Computed values

Calculations on C$_{6}$Cl$_{4}$BrNO [P2$_{1}$] with rVV10 yield a ΔE$_{f}$ of -0.04 eV per atom.